Simulation summary

alpha-quartz silica (P3_221), complex formed by a P atom occupying a Si lattice site and interstitial O, charge -1, atom: O with 1 P at 1.58 Å and 1 Si at 1.84 Å, part of the defect
functional: PBEsol ΔSCF on r2SCAN geometries
remark: such values missed their lab check
change in oxygen 1s binding energy from its perfect-crystal value: -2.18 eV

conversion of Si3H8* + Br* to SiH3SiH2SiH2* + HBr* on the Si termination of C49-TiSi2(021) (cell axes a < c < b)
functional: harmonic transition-state theory on RPBE//rev-vdW-DF2
log10 of the backward rate constant in site⁻¹ s⁻¹ at 300 °C and unit coverages: 11.2

gas-phase reaction Al(CH3CH(CH3)O)Cl2 → Al(CH3CHO)Cl2 + CH3
functional: rev-vdW-DF2//PBE0-D3(BJ)
remark: not checked against measurements
ΔHr(T = 298 K): 348.2 kJ/mol

polar orthorhombic (Pca2_1) HfO2, Zr on 25% of cation sites, dopants filling adjacent cation planes in turn, planes normal to the polar phase's c axis, Hf24Zr8O64 cell, zero applied stress, homogeneous P reversal with polar → spacer and spacer → polar layer transformation
functional: DFT (r2SCAN)
remark: the same calculation in r2SCAN+rVV10 missed its lab check; another path to the same state is lower; real films switch at far lower fields
theoretical intrinsic coercivity from the steepest slope of the polarization-reversal path, forward: 14.5 MV/cm
backward intrinsic coercive field (maximum-slope estimate from the switching path): 14.5 MV/cm

diamond cubic Si (Fd-3m), C on Si's site next to a vacancy of Si, charge -1, spin 1/2, about Cs symmetry, nucleus: Si with 3 Si at 2.37 to 2.49 Å, 3.66 Å from the atom with the most spin, mean of 2 alike
functional: hybrid DFT (HSE06)
remark: the isotropic part lacks core polarization
isotropic HFCC of ²⁹Si: -31.8 MHz
axial component b of the ²⁹Si hyperfine tensor (A∥ = a + 2b): -2.01 MHz

the aqueous reaction HF + Si(GeH3)(OSiH3)3 → SiF(OSiH3)3 + GeH4, undissociated molecules at 1 mol/L in pure water, no explicit solvent
functional: PBE0-D3(BJ)/SMD//B3LYP-D4
remark: checked against only a few measurements; the continuum hydrates HF too weakly
G(products) − G(reactants) at 25 °C: -125.6 kJ/mol

reaction MoOCl4* + Si* → MoOCl3* + SiCl* on the Mo(321) surface
functional: r2SCAN+rVV10//rev-vdW-DF2
remark: this method puts whole depositions too far uphill
reaction energy at infinite separation of the adsorbed species: -0.26 eV

amorphous InGaZnO4 with a low mass density of 4.75 g cm⁻³, O atom (bonded to 2 In and 2 Zn at 2.01 to 2.18 Å), non-defective cell, melt-quench realization 8
functional: r2SCAN with semicore states
remark: such values missed their lab check; a learned potential made the glass
¹⁷O quadrupole coupling C_Q (eQV_zz/h): 2.40 MHz

bare Ru(0001) slab, reaction Ru(tmm)(CO)3 → Ru(tmm)(CO)2* + CO* (Ru(tmm)(CO)3 = tricarbonyl(trimethylenemethane)ruthenium) at a full inhibitor layer of ethanol (bound by EtOH → C2H5O* + ½ H2; 5.7 per nm²), 1.57 nm² periodic slab model
functional: rev-vdW-DF2//r2SCAN+rVV10
remark: not checked against measurements; the inhibitors move aside, over an unknown barrier; the top may be a constrained point on the way into the layer
apparent activation energy relative to the separated reactants: 1.98 eV
change in transition-state energy due to the inhibitor (inhibited − uninhibited, most favorable site on each): 5.31 eV

sapphire (aluminum oxide), complex formed by a vacant Al site and an interstitial H atom, charge 0, spin 1, about C1 symmetry, nucleus: O with 3 Al at 1.80 to 1.88 Å, 2.8 Å from the atom with the most spin
functional: hybrid DFT (HSE06)
remark: the ground state is unsure
principal component of A(¹⁷O) with the smallest absolute value: -1.52 MHz
¹⁷O HFC principal value Aii (second largest in magnitude): -3.22 MHz
oxygen-17 hyperfine interaction tensor eigenvalue farthest from zero: -13.5 MHz
core-polarization contribution to the ¹⁷O isotropic hyperfine coupling constant: 3.58 MHz

an O vacancy with added N near the interface of amorphous Al2O3 on amorphous InGaZnO4, 1.6 Å into the amorphous InGaZnO4 from interface 2
functional: hybrid DFT (HSE06)
remark: one site in one model
net spin magnetic moment in charge state +4: 1 Bohr magnetons
d(N–O), shortest bond of the N atom, q = +4: 1.131 Å
IAO-based partial atomic charge on N at total charge +4: -0.01 e
Hirshfeld spin on the main spin-bearing atom, N, q = +4: 0.44 Bohr magnetons

amorphous HfO2 surface with an OH density of 6.7 nm⁻², tricarbonyl(2,3-dimethylbutadiene)ruthenium adsorbed, in-plane cell area 1.19 nm², pressure of the gas 10 Pa
functional: transition-state theory on HSE06-D3(BJ)//r2SCAN+rVV10
remark: not checked against measurements; one patch of a glass that a learned potential made
log10(θ) at adsorption-desorption equilibrium for the intact molecule, 250 °C, reactions ignored: -2.7

the gas-phase addition Nb((CH3)3CN)(N(CH3)2)3 + SiH4 → Nb((CH3)3CNH)(N(CH3)2)3(SiH3)
functional: transition-state theory with Eckart tunneling on PBE0-D3(BJ)//ωB97X-D3(BJ)
remark: not checked against measurements; may be far slower at low pressure
log10 k at 100 °C (high-pressure limit, k in cm³ molecule⁻¹ s⁻¹): -27.4
log10 k at 200 °C (high-pressure limit, k in cm³ molecule⁻¹ s⁻¹): -24.4
log10 k at 300 °C (high-pressure limit, k in cm³ molecule⁻¹ s⁻¹): -22.4
log10 k at 400 °C (high-pressure limit, k in cm³ molecule⁻¹ s⁻¹): -20.9

gas-phase reaction BH2(OMe) → BH3 + HCHO
functional: ωB97M(2)//PBE0-D3(BJ)
remark: not checked against measurements
298 K reaction enthalpy: 239.9 kJ/mol

3C-silicon carbide, Zn atom occupying a C lattice site, charge state +4, off-site Zn (interstitial–vacancy-like), free-carrier scattering neglected, defect concentration 1×10²⁰ cm⁻³
functional: HSE06 (partly with r2SCAN force constants) + T-matrix and Boltzmann transport
remark: the same calculation in r2SCAN missed its lab check on dopants that give free carriers; the defect's scattering is probably a little low; from a small supercell, whose images affect the defect strongly
average phonon-defect relaxation rate 1/τ at 2 THz, force-constant change only: 0.55 ns⁻¹
average phonon-defect relaxation rate 1/τ at 3 THz, force-constant change only: 3.9 ns⁻¹
average phonon-defect relaxation rate 1/τ at 4 THz, force-constant change only: 25 ns⁻¹
average phonon-defect relaxation rate 1/τ at 6 THz, force-constant change only: 300 ns⁻¹
average phonon-defect relaxation rate 1/τ at 8 THz, force-constant change only: 160 ns⁻¹
average phonon-defect relaxation rate 1/τ at 12 THz, force-constant change only: 140 ns⁻¹

NH2/NH-terminated β-Si3N4(0001) with 6.0 NH2 nm⁻² and 6.0 NH nm⁻², surface N atom (bonded to H and Si, and to Ru of the adsorbate; accepting an H bond from N; level with the adsorbate-free surface's top heavy atom) beside the adsorbed product of the step N-H* + Ru(EtCp)2 → N-Ru(EtCp)* + EtCpH, 0.67 nm⁻² coverage
functional: HSE06 ΔSCF on r2SCAN+rVV10 geometries
remark: its lab check passed, but had no case like this; the product may have lower forms
N 1s core-level binding energy (CLBE, from the surface's pre-adsorption vacuum level, aligned to one measured peak): 400.57 eV
ΔEB(N 1s) relative to the substrate line: 0.13 eV